Simulation summary

rocksalt lanthanum antimonide, neutral V_La, Sb-rich limit, 32-atom supercell by r2SCAN+D3(BJ) → defect formation energy 3.3 eV
Hf4C3N (Pm-3m), neutral V_Hf (next to 4 C and 2 N), 32-atom supercell, referenced to the pure elements by DFT (r2SCAN) → defect formation energy 6.8 eV
In4PAsSb2 (R3m), neutral In_Sb (site 1 of 2), 32-atom supercell, referenced to the pure elements by PET-OMat-S (machine-learned potential) → defect formation energy 1.1 eV
LaPt4In (I-4m2), neutral V_La, referenced to the elemental phases, 24 atoms per supercell, biaxial ε∥ = +1% in (001) by PET-OMAD-S (machine-learned potential) → defect formation energy 3.6 eV
Hf2SSe3 (P3m1), neutral S-on-Se antisite (site 3 of 3), 24-atom cell, from the pure elements by DFT (LDA) (remark: doubtful: it includes the strain energy of another functional's geometry) → defect formation energy -0.5 eV
zinc aluminate spinel, neutral V_Zn, 28-atom supercell, referenced to the pure elements by PBEsol+D3(BJ) (remark: doubtful: it includes the strain energy of another functional's geometry) → defect formation energy 7.1 eV
ScSbSeTe2, neutral Se_Sb in a sheet, 35-atom supercell, referenced to the pure elements by DFT (PBEsol) → defect formation energy 1.0 eV
lithium hexafluorophosphate (R-3), neutral V_F, 32-atom supercell, +3% in-plane biaxial strain, (0001)-oriented in the ordered crystal's frame, pure-element reservoirs by DFT (PBEsol) (remark: doubtful: it includes the strain energy of another functional's geometry) → defect formation energy 5.1 eV
Ga5AlP6 (P3m1), neutral P-on-Ga antisite (site 2 of 5), 36-atom cell, from the pure elements by PBEsol+D3(BJ) (remark: doubtful: it includes the strain energy of another functional's geometry) → defect formation energy 2.6 eV
HfMoCo4 (F-43m), neutral Co-on-Mo antisite, 24-atom cell, from the pure elements by DFT (PBEsol) → defect formation energy 0.1 eV
InGaAl2N4 (P-42m), neutral N-on-Al antisite, 32-atom cell, from the pure elements by PET-OMat-S+D3(BJ) (machine-learned potential) → defect formation energy 8.6 eV
TaWSi2C4 (P3m1), neutral C vacancy (next to 3 Ta and 1 W), 32-atom cell, from the pure elements by PET-OMat-S (machine-learned potential) → defect formation energy 0.3 eV
Hf2GaSb3 (P-4m2), neutral V_Sb (8-fold site), 24-atom supercell, referenced to the pure elements by MACE-MPA-0 (machine-learned potential) → defect formation energy 1.9 eV
In3P2Sb (P3m1), neutral Sb_P (site 2 of 2), 24-atom supercell, referenced to the pure elements by MACE-MPA-0 (machine-learned potential) → defect formation energy 0.2 eV
1T-palladium ditelluride, neutral O_i, Pd-rich limit, 27-atom supercell by SevenNet-l3i5 (machine-learned potential) (remark: doubtful) → defect formation energy -0.4 eV
Cd2HgTe3 (I-4m2), neutral Cd_i, 30-atom supercell, referenced to the pure elements by DFT (PBE) (remark: doubtful: it includes the strain energy of another functional's geometry) → defect formation energy 1.0 eV
AgSn2 (Fm-3m), neutral V_Ag, Ag-rich limit, 24-atom supercell by PET-OMat-S (machine-learned potential) → defect formation energy 0.3 eV
MgH4ZnO4, neutral H vacancy (site 1 of 2) in a sheet, 20-atom cell, from the pure elements by MACE-MPA-0 (machine-learned potential) → defect formation energy 2.8 eV
W3MoSe8 (P-6m2), neutral Se_W (site 2 of 2), 36-atom supercell, referenced to the pure elements by rev-vdW-DF2 → defect formation energy 4.6 eV
Mo2S2SeTe (P3m1), neutral S_Se, 24-atom supercell, referenced to the pure elements by rVV10 → defect formation energy -0.5 eV
TiP2S6 (Fdd2), neutral Ti interstitial, 36-atom cell, from the pure elements by rSCAN (remark: doubtful: it includes the strain energy of another functional's geometry) → defect formation energy -1.1 eV
AgCu3Ni2Sn2 (Pm), neutral Sn_Ni (site 2 of 2), 32-atom supercell, referenced to the pure elements by PET-OMat-S (machine-learned potential) → defect formation energy 1.5 eV
Ta2V3Mn (R-3m), neutral Mn-on-Ta antisite, 24-atom cell, from the pure elements by DFT (r2SCAN) (remark: doubtful: it includes the strain energy of another functional's geometry) → defect formation energy 1.3 eV
Janus SnSSe (P3m1), neutral Se vacancy, under +0.8% of biaxial strain in the (0001) plane, 27-atom cell, from the pure elements by PBE+D3(BJ) → defect formation energy 1.7 eV